Simulation summary

With r²SCAN+rVV10, we obtain for quartz (SiO$_2$) (P3$_1$21, No. 152) a theoretical band gap of 6.13 eV. As measured, it has a band gap of 9.0 eV (quartz, approximate).

Calculations on cubic Ge1 Sn1 (F$\bar{4}$3m, No. 216) with DFT-PBE (remark: doubtful) yield a N(E) within ~0.2 eV of E$_F$ of 0.062 states/eV per atom.